First-principles data

| Crystal | Space group | Functional | Calculated band gap [eV] |
|---|---|---|---|
| AuAlS2 | I-42d | HSE | 1.9 |